Compound, Space group, Case, Theory, Remark, Result
orthorhombic ordered Ta₁.₅Nb₀.₅Ru₃, Amm2, -, PBEsol, -, heat of formation -0.2 eV/atom
Cs2Ni3Te4, Fmmm, -, PET-OMat-S (machine-learned potential), -, heat of formation -0.5 eV/atom
(101)-oriented tetragonal FeSn₄ surface, P4/mcc, thickness t = 6.4 Å, HSE06, -, magnetization M 0.4 μ_B/atom
tetragonal ordered Hf₀.₅Zr₀.₅NbSi, I4mm, -, r²SCAN, -, heat of formation -0.8 eV/atom
tetragonal Ti₄CoSn, P4/mcc, "Cd_Sn, site fraction 1/4", r²SCAN, -, substitution energy E_sub 0.8 eV
YScAg4, Cmmm, -, r²SCAN, -, lattice parameter a 5.145 angstrom; lattice constant b 9.055 angstrom; c lattice constant 5.128 angstrom
rhombohedral TaRhCu₃Ni, R3m, -, r²SCAN, -, heat of formation -0.2 eV/atom
triclinic P₂WO₈, P1̄, -, rVV10, doubtful: it relaxed to a cell whose proportions differ from the given one's by over 8%, computed max. energy gap near E_F 2.079 eV; computed gap between the highest occupied and lowest unoccupied levels 2.079 eV